DFT results

Within r2SCAN + transition-state theory with r2SCAN vibrations, zirconium trialuminide (space group Pm-3m, cubic) (stoichiometric crystal) (remark: this method missed its lab check on diffusion in compounds; a lower path may exist) is found to have a diffusion activation energy Q of Zr for net transport, not tracer diffusion, at 300 °C of 2.76 eV, a base-10 logarithm of the net-transport diffusion coefficient of zirconium, as distinct from its tracer value, in cm²/s at 100 °C of -38.3, a base-10 logarithm of the net-transport diffusion coefficient of zirconium, as distinct from its tracer value, in cm²/s at 300 °C of -25.3, a base-10 logarithm of the net-transport diffusion coefficient of zirconium, as distinct from its tracer value, in cm²/s at 400 °C of -21.7, an Arrhenius prefactor of the net-transport (non-tracer) diffusivity of Zr of 0.09 cm²/s and an activation volume describing the pressure dependence of the net-transport, non-tracer diffusivity of Zr of 1.31 atomic volumes. ZrSi (space group Cmcm) (0.2 at.% excess Si) was studied in PBEsol + transition-state theory with r2SCAN vibrations (remark: the same calculation in r2SCAN missed its lab check on diffusion in compounds; a lower path may exist), where its Arrhenius activation energy of the c-axis mass-transport diffusion coefficient of Zr (not the tracer coefficient) at 300 °C equals 3.49 eV, its base-10 logarithm of the net-transport diffusion coefficient of zirconium along [001], as distinct from its tracer value, in cm²/s at 100 °C equals -52.6, its base-10 logarithm of the net-transport diffusion coefficient of zirconium along [001], as distinct from its tracer value, in cm²/s at 300 °C equals -36.2 and its base-10 logarithm of the net-transport diffusion coefficient of zirconium along [001], as distinct from its tracer value, in cm²/s at 400 °C equals -31.6.